DFT results

TeOBr2Cl2 (space group P1, #1) | optB86b-vdW | atomic volume: 28 Å³/atom
La3W2N7 (space group I4/mmm) | PBE | atomic volume: 14 Å³/atom